Formula & Symmetry & System & Functional & Remark & Result \\
\hline
phosphorus-doped CdTe containing 50 mol% ZnTe, with a dopant concentration of 10^17.25 cm⁻³, after growth in 10^0 bar of hydrogen at 1000 °C and anion share 0 followed by annealing at 400 °C & - & - & VASP (PBEsol with hybrid band edges) & - & log10 of the holes per cm³ 17.18; acceptor level 0.0472 eV; log10 of the compensating charge per cm³ 16.35; supersaturation -0.980 eV \\
SiC (polytype 4H, dopant Al, dopant concentration 10^17.7/cm³, growth temp. 1500 °C, anion share 1) & - & - & VASP (PBEsol) & an upper limit & log10 of the compensating charge per cm³ 12 \\
Al2O3: α-Al2O3 with 1 Al, 1 F and 2 N added, and 3 O removed, in charge state +2, structure 069a96 & - & - & DFT (r2SCAN) & - & energy from the start -2.84 eV \\
beta-hafnium nitride iodide & - & - & r²SCAN+rVV10 & - & density 8.57 g/cm³; energy above competing phases 41 meV/atom; cohesive energy 5.95 eV/atom \\
Ca$_{2}$Pd$_{3}$Ga & R$\bar{3}$m & - & DFT (r2SCAN) & - & volume 19 Å³ per atom \\
CaLuO(BO3) & Pnma & - & hybrid DFT (HSE06) & - & theoretical band gap 6.1 eV \\
Nd$_{2}$NiPbSb & Pmm2 & - & DFT-PBE & - & volume 28 Å³ per atom \\
BaAl$_{2}$ & Fd$\bar{3}$m & - & DFT (r2SCAN) & - & theoretical band gap 0.0 eV \\
Nb-doped WS$_{2}$ (10^19 cm⁻³) grown at 700 °C with an anion share of 0.1 & - & - & VASP (PBEsol) & - & log10 of the holes per cm³ 18.40; acceptor level 0.110 eV; log10 of the solubility per cm³ 20.09; supersaturation -0.503 eV \\
TbNi3CuIn & No. 160 & (10-11)-oriented surface & PET-MAD (on structures that it relaxed, not DFT) & - & barrier to splitting gaseous CO by a learned potential, which relaxed the structures 0.00 eV; barrier to splitting adsorbed CO by a learned potential, which relaxed the structures 1.31 eV \\
hcp yttrium & - & - & DFT-PBE & - & formation energy 0.0 eV per atom \\
ScSn$_{2}$ & I4$_{1}$/amd & - & DFT (r2SCAN) & - & volume 24 Å³ per atom \\